| Crystal | Space group | Method | Interband ε2 (3 eV) | Interband ε2 (5 eV) |
|---|---|---|---|---|
| TaNiGe | P4/nmm | r²SCAN | 17 | 10 |